amorphous Ga-Zn-O with Ga:Zn = 1:1, O atom (neighbours Ga at 1.85 Å (which has 4 O), Ga at 1.91 Å (4 O), Zn at 2.11 Å (4 O); 1.55 Å from the defect) at an O vacancy (charge +2; the missing O was bonded to 2 Ga and 2 Zn; nearest metals Ga at 1.8 Å, Ga at 2.0 Å, Zn at 2.1 Å, Zn at 2.6 Å and Zn at 3.4 Å); r2SCAN meta-GGA (remark: not checked against measurements; a learned potential made the glass; without the cell's charged background, about 0.2 eV higher per unit of positive charge; with the core hole its sign may differ); initial-state ΔBE(O 1s) vs. the O mean in the defect-free film: 0.63 eV; defect-induced initial-state shift in the O 1s binding energy of the same atom: 0.92 eV
amorphous Ga-Zn-O with Ga:Zn = 2:1, O atom (bonded to 3 Ga; 2.35 Å from the defect) at interstitial H (charge -1; as a hydroxyl; nearest metals Ga at 2.5 Å, Ga at 2.5 Å, Ga at 2.6 Å, Ga at 3.0 Å and Ga at 3.1 Å); r2SCAN meta-GGA (remark: such values missed their lab check; a learned potential made the glass; metals trap two of the electrons; includes a lasting rearrangement of the glass); ¹⁷O quadrupole coupling C_Q (eQV_zz/h): 6.00 MHz; η (EFG): 0.20
SiH3Cl* → SiH3* + Cl* on Ru/Si-terminated RuSi(110) (CsCl-type) with 12.3 F per nm² already adsorbed, 0.97 nm² surface supercell; optB88-vdW//rev-vdW-DF2 (remark: not checked against measurements; the surface itself rearranges; the layer rearranges into a lower form than its reference; an adsorbed state may be short-lived; it may split as it lands; the layer has a lower arrangement that the search missed; may include a further rebuilding of the surface); reaction energy at infinite separation of the adsorbed species: 0.76 eV
N-covered Al(100) at a coverage of 3.1 N atoms/nm², starting from the clean surface, surface unit cell of 1.27 nm²; r2SCAN+rVV10 (remark: a rebuilt layer, which a real surface needn't reach; from a provisional projection); baseline mean ICOHP per surviving Al–Al back bond, prior to modification, surface Al that goes on to bond 1 added N: -1.87 eV; mean ICOHP of remaining aluminum–aluminum back bonds after the modification at surface Al attached to 1 added N: -1.57 eV
the first intermediate in the aqueous cleavage of the In-O bond of InF2(H2O)-OIn(OH)2(H2O) (a cluster model of In2O3) by H2O2 (keeping its O-O bond), 3 further explicit waters, etchant at 1 mol/L, a path on which the metal first binds the new group; at this point: with the bond whole and a new group other than water on the metal; B3LYP-D4/C-PCM; length of the In–O bond to the leaving group: 2.166 Å
amorphous In-Ga-O with In:Ga = 1:2, O atom (bonded to 2 In and 2 Ga at 1.93 to 2.32 Å) (the lower in coupling of 2 such), defect-free quenched configuration #4; r2SCAN meta-GGA (remark: such values missed their lab check; a learned potential made the glass); ¹⁷O quadrupole coupling C_Q (eQV_zz/h): 1.99 MHz; η (EFG): 0.63
pristine (110) face of NiAl, ordered monolayer of the phosphonic acid C6H7O3P (R-PO(OH)2 → RPO3H* + ½ H2, R = phenyl), packing density 3.46 molecules/nm², 2 per supercell; optB88-vdW on rev-vdW-DF2 geometries (remark: not checked against measurements; noisy by about 0.05 eV); work function of the bare surface: 4.89 eV
amorphous phase of In-Ga-Zn-O with 3:1:1 cation stoichiometry, In atom (bonded to 6 O; 3.75 Å from the defect) at an O vacancy holding one H (charge +1; as H on metal; the missing O was bonded to 2 In and 2 Zn; nearest metals Zn at 1.9 Å, Zn at 1.9 Å, In at 2.1 Å, In at 2.5 Å and Zn at 3.7 Å); r2SCAN meta-GGA (remark: such values missed their lab check, which had only other elements; a learned potential made the glass; the sign means little, as η is near 1); ¹¹⁵In quadrupolar coupling constant C_Q: 102 MHz; η (EFG): 0.91
aqueous conversion of [Fe(C3H4N2)3(H2O)3]³⁺ (octahedral, sextet, ligand bound by 3 ring N, protonated at ring N ×3) to [Fe(C3H4N2)3(H2O)3]³⁺ (octahedral, doublet, ligand bound by 3 ring N, protonated at ring N ×3), ligand, in any protonation state: imidazole; ωB97M-V/SMD//B3LYP-D4 with 12 explicit outer waters and a learned potential's vibrations (remark: not checked against measurements; unsure by about 10 kJ/mol); ΔG°(25 °C): 22.0 kJ/mol
I-covered Rh(100) at a coverage of 0.9 I atoms/nm², starting from the clean surface, reaction I(g) → I(surface), surface unit cell of 1.15 nm²; r2SCAN+rVV10 (remark: this method missed its lab check; its electronic state is in doubt); mean differential reaction energy over the range from zero to this coverage: -4.11 eV
C (Fd-3m), substitutional indium atom, charge state +1, S = 1, approximately C_3v symmetry; DD-PBE0 on HSE06 geometries; total spin population on the C atoms: 1.85 electrons; total spin population on the In atoms: 0.15 electrons
La in place of Hf at the 180° domain wall on (010) in polar orthorhombic (Pca21) HfO2, with the tetragonal pattern kept and the polar layers in register, at -2% biaxial strain across the polar axis, charge -1, defect at (0, 0, 0) of the non-polar parent's cell, one defect per 52 Å² of wall, wall moving with oxygen staying in its cation tetrahedron; LDA on r2SCAN+rVV10 geometries (remark: not checked against measurements; the wall slides freely from some places; uncorrected for its images' field, which can attract the wall; may be far too low, as this method favours a form midway through the step); ΔE‡ of the domain-wall step through the defect, easier direction: 0.001 eV; barrier to the wall stepping through the defect in the less favorable direction: 0.790 eV
pristine p(2×2)-reconstructed Ge(100) with buckled dimers, N atom (bonded to 2 C and Zr, and to Ge of the surface; one of 2 alike) of intact adsorbed Zr(NMe2)4, 0.78 nm⁻² coverage; HSE06 ΔSCF on r2SCAN+rVV10 geometries (remark: its lab check passed, but had no case like this); E_B(N 1s) (adsorbate-free surface E_vac = 0, calibrated to one experimental line): 403.71 eV
zinc-blende GaP, substitutional nitrogen impurity at the phosphorus site neighboring a substitutional silicon impurity at the gallium site, charge -1, Cs symmetry, atom: the defect's Si, with 1 N, 2 P and 1 Ga as neighbours; r2SCAN meta-GGA; Einstein frequency along the stiffest axis (all other atoms fixed): 471 1/cm; Einstein-oscillator wavenumber ν̃_E for one atom vibrating along its second-stiffest axis in an otherwise rigid lattice: 308 1/cm; Einstein wavenumber along the softest principal axis (all other atoms fixed): 291 1/cm
Al4Sb3As (P-43m), substitutional boron impurity at the arsenic site, alloy with ordered site occupancies; DD-RSH-CAM (remark: spin-orbit coupling matters here, and is left out; may be too deep); (-/2-) CTL above the VBM: 0.53 eV; (-/2-) CTL below the CBM: 0.94 eV
the aqueous cleavage of the Hf-O bond of Hf(OH)3-OAl(OH)2(H2O) (a cluster model of doped or mixed HfO2) by H3PO4, 3 further explicit waters, etchant at 1 mol/L, a path on which the metal first binds the new group; PBE0-D3(BJ)/SMD//B3LYP-D4 (remark: this method missed its lab check; the metal has fewer neighbors than in many solids, so may react far more easily than its film; the metal may hold too few waters; ωB97M-V's barriers on metals are below measured ones; forms with a further bridge, which can be much lower, were left out); ΔG‡ at 25 °C (maximum rise in G from the reactants or any prior minimum): 39.7 kJ/mol; common logarithm of the transition-state theory (TST) rate per bond per second in 1 molar etchant at 25 °C: 5.8
Zn4SeS3 (P-43m), substitutional boron impurity at the sulfur site, ordered compound, μ_i set to the pure elements; r2SCAN with HSE06 band edges (remark: not checked against measurements); defect formation energy at mid-gap: 5.86 eV; defect charge state q (E_F at midgap): -1 e
Mo (Im-3m), C-F pair, with C interstitial and F substituting off-center for Mo,, periodic simulation cell of 108 sites; PBEsol on rescaled r2SCAN geometries (remark: not checked against measurements; may include binding to the vacancy beside F; the interaction reaches far, so further shells and periodic images may matter; only an order of magnitude, with no vibrational entropy); log₁₀ K_pair at 100 °C (dilute-limit equilibrium ratio of pair concentration to the product of isolated-solute concentrations, all per host atom): 20.3; log₁₀ K_pair at 400 °C (dilute-limit equilibrium ratio of pair concentration to the product of isolated-solute concentrations, all per host atom): 11.0
peroxyacetic acid/HF oxidation of the Si-H bond in the SiGe cluster model SiH2(GeH3)-H, in water, stepwise oxidation mechanism, with 3 additional explicit waters, etchant as a preformed complex at 1 M; ωB97M-V/C-PCM//B3LYP-D4 (remark: this method missed its lab check; the change with temperature is unreliable); log10 of the reaction rate per bond in 1/s from the Eyring equation at 80 °C with the preassociated etchant complex at 1 M: -10.2
second transition structure in the reaction where the H2PO4⁻ anion cleaves the Si–N bond of Si(NH2)F2–N(SiH3)2 (a molecular model of silicon nitride) in water, 3 further explicit waters, etchant at 1 mol/L, associative path; at this point: 2 H transfers; ωB97M-V/SMD//B3LYP-D4; Wiberg bond index of the Si–N bond to the leaving group: 0.74; partial charge on the central Si from IAO population analysis: 1.87 e; IAO atomic charge on the departing N atom: -1.31 e
zinc-blende SiGe (F-43m), substitutional tin impurity at the germanium site neighboring a silicon monovacancy, an ordered alloy, charge 0, spin 1, about C3v symmetry, nucleus: Si with 4 Ge at 2.40 Å, 5.99 Å from the atom with the most spin, mean of 6 alike; HSE06 hybrid DFT (remark: the ground state is unsure; probably depends on the cell's size; the isotropic part lacks core polarization); ²⁹Si isotropic hyperfine coupling constant: -1.34 MHz; A_dip(²⁹Si) (A∥ = A_iso + 2A_dip): -0.78 MHz
gaseous In(NEtMe)3, name: tris(ethylmethylamido)indium; binary-encounter-Bethe (BEB) theory on Hartree-Fock orbitals with an ωB97M-V threshold (remark: this method missed its lab check); total electron ionization (EI) cross-section maximum: 34.8 Å²
amorphous phase of In-Ga-Zn-O with 2:3:1 cation stoichiometry, In atom (bonded to 6 O at 2.16 to 2.34 Å), defect-free quenched configuration #3; HSE06 on r2SCAN geometries (remark: such values missed their lab check, which had only other elements; a learned potential made the glass); ¹¹⁵In quadrupolar coupling constant C_Q: 105 MHz
4H-SiC, substitutional magnesium impurity at the silicon site neighboring an oxygen interstitial defect, polytype 4H, total charge Q = +1, local symmetry Cs; r2SCAN meta-GGA; length of the defect's O-C bond: 1.329 Å; net spin magnetic moment: 1 μB
wurtzite AlN (P63mc), substitutional calcium impurity at the aluminum site neighboring a substitutional hafnium impurity at the aluminum site, charge -1, spin 1/2, about C1 symmetry, nucleus: Al with 4 N at 1.81 to 1.90 Å, 3.29 Å from the atom with the most spin; HSE06 hybrid DFT (remark: the isotropic part lacks core polarization); ²⁷Al principal hyperfine constant A_ii (smallest in magnitude): 32.6 MHz; intermediate-magnitude principal value of the ²⁷Al hyperfine tensor: 32.9 MHz; principal ²⁷Al hyperfine coupling of largest magnitude: 37.7 MHz
gas-phase abstraction Nb((CH3)3CN)(N(CH3)2)3 + OH → Nb(CH3C(CH2)(CH3)N)(N(CH3)2)3 + H2O; r2SCAN-D4//ωB97X-D3(BJ) (remark: the same calculation in ωB97M-V missed its lab check on activation energies); enthalpy of the doublet transition state relative to the separated reactants at 298 K: -39.3 kJ/mol
P4̅m2 InAlP2 with C at 3.4×10²⁰ cm⁻³ on 1.56% of P sites, chemically ordered alloy, periodic neutral impurities, r2SCAN lattice of the undoped host, spin-orbit coupling neglected; r2SCAN meta-GGA (remark: not checked against measurements); valence-band shift ΔE_v relative to the undoped crystal, aligned at the host cores: 0.032 eV; VBM spectral weight: 99 %; atom-projected weight of C at the valence band edge E_V: 1.6 %; dopant-induced CB edge shift (host-core reference): 0.023 eV; Bloch spectral weight of the CB edge: 99 %; percentage contribution of carbon to the conduction band minimum (CBM): 0.8 %
2H-WSe2, substitutional molybdenum impurity at the tungsten site neighboring a substitutional phosphorus impurity at the selenium site, 2H polytype, at the measured lattice, charge -1, atom: Mo with 1 P at 2.44 Å and 5 Se at 2.52 to 2.53 Å, part of the defect; PBEsol ΔSCF on r2SCAN geometries (remark: such values missed their lab check, which had only other elements); Mo 3d core-level binding energy shift relative to substitutional Mo on the W site in charge state 0: -0.56 eV
α-MoTe2, substitutional beryllium impurity at the molybdenum site; HSE06 hybrid DFT (remark: not converged with the cell's size); (0/-) CTL above the VBM: 0.49 eV; (0/-) CTL below the CBM: 0.72 eV
HfO2 in the polar orthorhombic (Pca2₁) phase with anion-site N (3.12%) and compensating vacancies on 1.56% of the O sites, (111) orientation, 0% equibiaxial strain, Hf32O61N2 simulation cell, homogeneous P reversal via polar/spacer layer role exchange; HSE06 on r2SCAN+rVV10 geometries (remark: another path to the same state is lower); calculated E_gap (at the transition state): 4.61 eV
reaction Ru(Me-amd)2(CO)2* → Ru(CH3NC(CH3)NCH2)(Me-amd)(CO)2* + H* on Ru(10-15) precovered with 11.8 H per nm², 1.69 nm² cell, Me-amd: N,N'-dimethylacetamidinate; harmonic transition-state theory on r2SCAN+rVV10//rev-vdW-DF2 (remark: the same calculation in rev-vdW-DF2 missed its lab check on clean surfaces' barriers; any barrier to entering the layer is left out; may be too fast, as any rise to the separated fragments isn't counted); log10 of the unblocked reaction probability per gas-surface encounter at 300 °C (no blocking by the layer): 0.0
alpha-quartz SiO2, substitutional aluminum impurity at the silicon site neighboring a sodium interstitial defect, charge -1, spin 1/2, about C1 symmetry, nucleus: Al with 4 O at 1.71 to 1.78 Å, part of the defect, 3.24 Å from the atom with the most spin; PBEsol on HSE06 geometries (remark: this charge is never the stable one; the isotropic part lacks core polarization); isotropic ²⁷Al HFCC: 3.15 MHz; axial part b of the aluminum-27 hyperfine interaction (A∥ = A_iso + 2b): -0.26 MHz